GaHf$_3$InSiTa$_2$ (space group P2$_1$/m) was studied in r2SCAN meta-GGA, where its crystal density equals 12.26 g/cm³, its energy relative to the most stable decomposition products equals 37 meV atom⁻¹, its E$_{coh}$ equals 6.09 eV per atom and its density of states at the Fermi energy equals 0.38 per eV per atom.